{"compound": "MgSnP", "system": "(100) film, about 9 Å thick (on the ordered crystal's own axes)", "method": "r2SCAN meta-GGA", "remark": "doubtful", "DOS near E_F (about ±0.2 eV) [states/eV per atom]": 0.302}
{"compound": "SrAu6Si", "space_group": "R-3m", "system": "(10-10) surface, 9.7 Å film", "method": "vdW-DF", "remark": "doubtful", "DOS near E_F (about ±0.2 eV) [states/eV per atom]": 0.345}
{"compound": "Ca4S3", "space_group": "R-3m", "system": "(11-20) facet, d_slab = 9.9 Å", "method": "HSEsol", "DOS near E_F (about ±0.2 eV) [states/eV per atom]": 0.223}
{"compound": "Y3PTe2", "system": "(10-10)-oriented film, approximately 11 Å thick, indexed in the ordered unit cell, with S on the outermost Te sites", "method": "MVS", "DOS near E_F (about ±0.2 eV) [states/eV per atom]": 0.505}
{"compound": "CaCuO2", "space_group": "Cmmm", "system": "(110) facet, d_slab = 8.1 Å", "method": "HSE06 hybrid DFT", "DOS near E_F (about ±0.2 eV) [states/eV per atom]": 0.173}
{"compound": "ZrMoSi", "space_group": "Pnma", "system": "(010) facet, d_slab = 3.5 Å", "method": "r2SCAN+SOC", "DOS near E_F (about ±0.2 eV) [states/eV per atom]": 0.683}
{"compound": "BaAuSn", "space_group": "Imm2", "system": "(100) surface, 7.4 Å film", "method": "DFT (PBEsol)", "DOS near E_F (about ±0.2 eV) [states/eV per atom]": 0.610}
{"compound": "Mg2Au4AgAl", "space_group": "R-3m", "method": "HSEsol", "DOS near E_F (about ±0.2 eV) [states/eV per atom]": 0.221}
{"compound": "B2 VRu", "space_group": "Pm-3m", "system": "(110) facet, d_slab = 16.8 Å", "method": "BLYP", "DOS near E_F (about ±0.2 eV) [states/eV per atom]": 1.508}
{"compound": "TaV2W3", "space_group": "P4/mmm", "system": "(110) facet, d_slab = 8.8 Å", "method": "r2SCAN meta-GGA", "DOS near E_F (about ±0.2 eV) [states/eV per atom]": 0.851}
{"compound": "HfTaAg", "space_group": "P4/nmm", "system": "(100) facet, d_slab = 13.5 Å", "method": "r2SCAN+D3(BJ)", "DOS near E_F (about ±0.2 eV) [states/eV per atom]": 0.900}
{"compound": "Mg3HfPd4", "space_group": "P4/mmm", "system": "(110) facet, d_slab = 4.6 Å", "method": "DFT (PBEsol)", "DOS near E_F (about ±0.2 eV) [states/eV per atom]": 0.516}
{"compound": "Sr2Ca2Mg", "space_group": "I4/mmm", "method": "DFT (PBEsol)", "DOS near E_F (about ±0.2 eV) [states/eV per atom]": 1.155, "polycrystalline shear modulus in the Voigt-Reuss-Hill approximation [GPa]": 6.49, "VRH Young's modulus [GPa]": 17.29, "C11 [GPa]": 23.26, "C12 [GPa]": 13.34, "C13 [GPa]": 16.46}
{"compound": "V3SiC", "space_group": "Cmcm", "method": "vdW-DF2", "DOS near E_F (about ±0.2 eV) [states/eV per atom]": 0.627}
{"compound": "PdNiP", "system": "(100)-oriented film, roughly 14 angstroms thick, using the ordered phase's crystallographic axes", "method": "r2SCAN meta-GGA", "DOS near E_F (about ±0.2 eV) [states/eV per atom]": 0.444}
{"compound": "ZrIrAs", "space_group": "P-62m", "method": "OFR2", "DOS near E_F (about ±0.2 eV) [states/eV per atom]": 0.667}
{"compound": "ZrTaC2", "space_group": "P4/nmm", "system": "(100) facet, d_slab = 4.8 Å", "method": "r2SCAN+SOC", "DOS near E_F (about ±0.2 eV) [states/eV per atom]": 0.387}
{"compound": "Au5Zn4Ge", "space_group": "P4/mmm", "system": "(101) facet, d_slab = 12.5 Å", "method": "vdW-DF", "DOS near E_F (about ±0.2 eV) [states/eV per atom]": 0.248}
{"compound": "NbMo5", "space_group": "C2/m", "method": "HSE03", "DOS near E_F (about ±0.2 eV) [states/eV per atom]": 0.440}
{"compound": "Mg2Sc2Pt3", "space_group": "R-3m", "system": "(10-11) surface, 11.6 Å film", "method": "r2SCAN meta-GGA", "DOS near E_F (about ±0.2 eV) [states/eV per atom]": 0.494}
{"compound": "CrPd5Au6", "space_group": "Immm", "system": "(001) facet, d_slab = 6.0 Å", "method": "DFT (PBEsol)", "remark": "not the ground state", "DOS near E_F (about ±0.2 eV) [states/eV per atom]": 0.956, "DOS spin polarization near E_F [%]": 37.28, "max. atomic spin moment m_s [Bohr magnetons]": 3.256}
{"compound": "PtAu3", "space_group": "P4/mmm", "system": "(110) surface, 6.1 Å film", "method": "TM", "DOS near E_F (about ±0.2 eV) [states/eV per atom]": 0.452}
{"compound": "La6GaSb2", "system": "(10-10)-oriented film, approximately 15 Å thick, indexed in the ordered unit cell, with Y on the outermost La sites", "method": "DFT (PBEsol)", "DOS near E_F (about ±0.2 eV) [states/eV per atom]": 1.440}
{"compound": "TiCuSb", "space_group": "I4/mmm", "system": "(001) facet, d_slab = 20.1 Å", "method": "HSE06 hybrid DFT", "DOS near E_F (about ±0.2 eV) [states/eV per atom]": 0.487}
{"compound": "Mn5Si", "space_group": "P-62m", "system": "(10-10) facet, d_slab = 11.0 Å", "method": "DFT (PBEsol)", "remark": "doubtful", "DOS near E_F (about ±0.2 eV) [states/eV per atom]": 0.939, "DOS spin polarization near E_F [%]": -10.86, "max. atomic spin moment m_s [Bohr magnetons]": 2.869}
{"compound": "MgGa3", "space_group": "Pm-3m", "system": "(111) facet, d_slab = 9.5 Å", "method": "HSE06 hybrid DFT", "remark": "doubtful: the k-mesh, or the interpolation on it, may be too coarse", "DOS near E_F (about ±0.2 eV) [states/eV per atom]": 0.346}
{"compound": "W4Mo3", "space_group": "C2/m", "system": "(001) surface, 15.6 Å film", "method": "r2SCAN meta-GGA", "DOS near E_F (about ±0.2 eV) [states/eV per atom]": 0.663}
{"compound": "La2Ir", "space_group": "P-3m1", "system": "(10-10) surface, 14.6 Å film", "method": "HSE06 hybrid DFT", "DOS near E_F (about ±0.2 eV) [states/eV per atom]": 0.808}
{"compound": "Sc4Au2CuGa", "space_group": "R-3m", "system": "(11-20) facet, d_slab = 4.7 Å", "method": "HSE06 hybrid DFT", "DOS near E_F (about ±0.2 eV) [states/eV per atom]": 0.534}
{"compound": "Ti3Ir2Pt", "system": "(101)-oriented film, ~11 Å thick ({301} of the parent tetragonal lattice), outermost Ir replaced by Rh", "method": "r2SCAN meta-GGA", "DOS near E_F (about ±0.2 eV) [states/eV per atom]": 0.847}
{"compound": "MgLaZn", "space_group": "P-62m", "system": "(10-10) surface, 19.1 Å film", "method": "r2SCAN+SOC", "DOS near E_F (about ±0.2 eV) [states/eV per atom]": 0.915}
{"compound": "Ag7In3", "space_group": "C2/m", "system": "(100) surface, 14.6 Å film", "method": "WC", "remark": "doubtful", "DOS near E_F (about ±0.2 eV) [states/eV per atom]": 0.352}